DFT results

## In-La co-doped h-BN-like AlN (12.5% In, 12.5% La of cation sites), constrained to be planar, fully relaxed, single Al36In6La6N48 SQS
HSE06 on r²SCAN+rVV10 geometries results
remark: not checked against measurements
VBM relative to wurtzite, aligned at the anions: 0.80 eV
CBO with respect to the wurtzite phase (anion-aligned, positive if higher than in wurtzite): 0.10 eV

## Sr-Sn co-doped h-BN-like AlN (12.5% Sr, 12.5% Sn of cation sites), constrained to be planar, fully relaxed, single Al36Sr6Sn6N48 SQS
HSE06 on r²SCAN+rVV10 geometries results
remark: not checked against measurements
VBM relative to wurtzite, aligned at the anions: -0.36 eV
CBO with respect to the wurtzite phase (anion-aligned, positive if higher than in wurtzite): 0.31 eV

## GaN in the NaCl (B1) structure containing 37.5% zinc and 12.5% molybdenum on the metal sites, fully relaxed, single Ga24Zn18Mo6N48 SQS
HSE06 on r²SCAN+rVV10 geometries results
remark: not checked against measurements
VBM relative to wurtzite, aligned at the anions: -0.42 eV
CBO with respect to the wurtzite phase (anion-aligned, positive if higher than in wurtzite): 0.77 eV